| Crystal | System | Functional | Remark | Result |
|---|---|---|---|---|
| AlAs (aluminum arsenide) | carbon replacing arsenic adjacent to an arsenic vacancy defect, charge 0, atom: Al with 1 C at 1.95 Å and 2 As at 2.46 Å, 1.9 Å from the defect | r2SCAN ΔSCF | such values missed their lab check, which had only other elements; one k-point can split like atoms by about 0.3 eV | core-level Al 2p binding-energy shift (relative to the perfect crystal) 0.48 eV; initial-state part of the Al 2p shift (relative to the perfect crystal) 0.40 eV; final-state (screening) part of the Al 2p shift (relative to the perfect crystal) 0.08 eV |
| a-Al2O3 on a-SiO2 | Al atom (bonded to 2 H at 1.75 to 1.87 Å and 4 O at 1.84 to 1.91 Å; bonded to the added H; 0.3 Å into the amorphous Al2O3 from the interface) at an O vacancy with added 2 H (charge 0; 1.3 Å into the amorphous Al2O3 from the interface) in a stack | PBEsol ΔSCF on HSE06 geometries | atoms' shifts narrowly missed their lab check; one small model of the interface; the frozen core made Al's shifts 12% off in test molecules | core-level Al 2p binding-energy shift (relative to the same atom without the defect) -0.04 eV; initial-state part of the Al 2p shift (relative to the same atom without the defect) 0.22 eV; final-state (screening) part of the Al 2p shift (relative to the same atom without the defect) -0.26 eV |
| amorphous Al2O3 sandwiched between TiN(001) electrodes | Al atom (bonded to 1 N at 1.81 Å and 3 O at 1.81 to 1.84 Å; bonded to the added N; 3.6 Å into the amorphous Al2O3 from the electrode's outer plane) at N on O's site (2.1 Å into the amorphous Al2O3 from the electrode's outer plane) in a stack | LAK ΔSCF on r2SCAN geometries | atoms' shifts narrowly missed their lab check; one small model of the interface; the stack has a lower, rebuilt form; the shift's zero is unsure by a few tenths of an eV; the frozen core made Al's shifts 12% off in test molecules | core-level Al 2p binding-energy shift (relative to the mean line 3 to 5.5 Å from the metal in the amorphous Al2O3 without the defect) -0.70 eV |